Calculated properties

DFT-r2SCAN run on Rh [Fm-3m], interstitial C paired with Cu substituting for Rh, supercell with 108 lattice sites finished: Cu–C distance in the lowest-energy configuration found = 3.32 Å